Computed values

Si(001) with an overlayer of SiO2, Si atom (bonded to 1 O at 1.63 Å, 1 F at 1.77 Å and 2 Si at 2.32 Å; bonded to the added F; 1.1 Å into the Si from the interface) at a regular Si-Si bond with added F (charge +1; 0.2 Å into the amorphous SiO2 from the interface) in a stack; PBEsol ΔSCF on HSE06 geometries (remark: atoms' shifts narrowly missed their lab check; one small model of the interface; the frozen core made Si's shifts 12% too large in test molecules); E_B(Si 2p, with defect) − E_B(Si 2p, same atom without defect): 1.66 eV; initial-state part of the defect-induced Si 2p BE shift (same atom, with vs. without the defect): 1.63 eV; final-state (screening) contribution to the Si 2p binding energy shift relative to the same atom in the defect-free structure: 0.03 eV